Simulation summary

Crystal, Symmetry, Method, Remark, net magnetization [Bohr magnetons per atom]
CaMgTe2, #62, r2SCAN+rVV10, -, 0.0
Lu3GeSi4, #74, DFT-r2SCAN, -, 0.0
WTc3C2, #187, DFT-r2SCAN, -, 0.0
LiAlSnSiN4, #14, DFT-r2SCAN, -, 0.0
Nb4Mo2C5, C2/m, DFT-r2SCAN, -, 0.0
MnFe4As4, #87, DFT-r2SCAN, the magnetic order is undecided, 0.0
Li3La5Bi3FeV4O24, P1, DFT-HSE06, the magnetic order is undecided, 0.0
W3Mo3Ge2Si10, #99, DFT-r2SCAN, -, 0.0
NaHf2V2Ge2O, #129, DFT-r2SCAN, -, 0.0
CoMnV5N7, #156, DFT-r2SCAN, -, 0.0
WRe2Ga3Si3, #59, DFT-r2SCAN, -, 0.0
KW5ReAsTe7, #6, DFT-r2SCAN, -, 0.0
TiSn3Ge4O12, R-3, DFT-r2SCAN, -, 0.0
SmPt4In, #216, DFT-r2SCAN, 4f moments left out, 0.0
ZrPdCuAu, Pmn21, DFT-r2SCAN, -, 0.0
NiRhBi4, Cm, r2SCAN+rVV10, -, 0.0